formula; space group; method; result
FePd2; Immm, orthorhombic; r²SCAN; "C44 101 GPa; C55 53.6 GPa; C66 102 GPa"
InNZr4; P2/m, monoclinic; r²SCAN; "C44 67.5 GPa; C55 29.9 GPa; C66 56.8 GPa; C15 -12.4 GPa; C25 10.1 GPa; C35 6.3 GPa"
YZnF5; C2/c; r²SCAN; "C44 36.3 GPa; C55 61.7 GPa; C66 20.9 GPa; C15 62.1 GPa; C25 -17.5 GPa; C35 -17.0 GPa"
GeTe4Ti; Cmc2_1, orthorhombic; r²SCAN+rVV10; "C11 92.7 GPa; C12 14.4 GPa; C13 15.6 GPa; C22 30.6 GPa; C23 15.0 GPa; C33 80.8 GPa"
AgF7In2; R-3m, rhombohedral; r²SCAN; "C11 131 GPa; C12 94.9 GPa; C13 58.8 GPa; C33 146 GPa; C44 25.6 GPa; C14 9.9 GPa"
CoRuZnSn; F-43m; r²SCAN; "C11 234 GPa; C12 127 GPa; C44 98.3 GPa"
MnCoIrGa; F-43m; r²SCAN; "C11 246 GPa; C12 158 GPa; C44 133 GPa"
PtS2; Pnma, orthorhombic; r²SCAN; "C44 41.8 GPa; C55 65.0 GPa; C66 40.4 GPa"